Computed values

- Sn₂Ru in Fm-3m: PBEsol+DMFT highest long-lived on-site d-electron moment in the paramagnetic (PM) phase 0.122 Bohr magnetons, max. d-shell μ_inst 1.393 Bohr magnetons, mass enhancement m*/m 1.122
- Ca2AgBiSe4 in P2/m: r2SCAN cell volume per atom 25.9 Å³ per atom